{"compound": "triclinic C16H22Br6F2As2Sn", "space_group": "P-1, No. 2", "method": "SevenNet-l3i5+D3(BJ) (machine-learned potential)", "cell volume per atom [Å3/atom]": 13}
{"compound": "tetragonal Pt2Ni9Ge", "space_group": "I4/mmm, No. 139", "system": "I4/mmm ordering, 56% unlike pairs", "method": "PBEsol", "cell volume per atom [Å3/atom]": 11}
{"compound": "Ga2PAs", "space_group": "Cm", "system": "+3% biaxial strain in the (010) plane", "method": "PET-OMat-S (machine-learned potential)", "cell volume per atom [Å3/atom]": 23}
{"compound": "tetragonal YPd2Pb2", "space_group": "I4/mmm, No. 139", "method": "LAK", "remark": "doubtful: it relaxed to a cell whose proportions differ from the given one's by over 8%", "cell volume per atom [Å3/atom]": 25}
{"compound": "trigonal CoMn", "space_group": "P3m1, No. 156", "system": "+2.4% isotropic strain within the (10-10) plane", "method": "PBEsol", "cell volume per atom [Å3/atom]": 11}
{"compound": "monoclinic PbCd2ZnSe4", "space_group": "Cm, No. 8", "method": "PBEsol", "cell volume per atom [Å3/atom]": 28}
{"compound": "PdSn6", "space_group": "P4/mmm", "method": "SOGGA", "cell volume per atom [Å3/atom]": 24}
{"compound": "hexagonal Ti3NbSe8", "space_group": "P-6m2, No. 187", "method": "rev-vdW-DF2", "cell volume per atom [Å3/atom]": 21}